Simulation summary

formula; symmetry; case; functional; anisotropic Eliashberg Tc with the r2SCAN functional (incl. SOC correction, if any) [K]
Y5AsS4; No. 71; -; anisotropic Eliashberg theory in r2SCAN; 2.3
Ti2GeSi; No. 11; -; anisotropic Eliashberg theory in r2SCAN; 0.0
CuGePSe; No. 160; -; anisotropic Eliashberg theory in r2SCAN; 0.0
Ti3GaC2; No. 194; -; anisotropic Eliashberg theory in r2SCAN; 0.0
Sc3ZrN4; No. 221; spin-orbit: if heavy; anisotropic Eliashberg theory in r2SCAN; 0.0
Sc4BSe3; No. 166; spin-orbit: if heavy; anisotropic Eliashberg theory in r2SCAN; 0.0
ZrZn2In; P4/mmm; -; anisotropic Eliashberg theory in r2SCAN; 0.0
Ni3Si; Pm-3m; -; anisotropic Eliashberg theory in r2SCAN; 0.0
Y3Pd20P6; No. 225; -; anisotropic Eliashberg theory in r2SCAN; 1.0
Y2CuSe; Cmcm; -; anisotropic Eliashberg theory in r2SCAN; 0.0
Ti2BN; No. 63; -; anisotropic Eliashberg theory in r2SCAN; 2.0
Sc3AsS2; No. 12; spin-orbit: if heavy; anisotropic Eliashberg theory in r2SCAN; 0.8
CaGaN; No. 129; -; anisotropic Eliashberg theory in r2SCAN; 0.0
titanium monoboride; No. 62; -; anisotropic Eliashberg theory in r2SCAN; 0.0
ScZr7; No. 71; -; anisotropic Eliashberg theory in r2SCAN; 0.0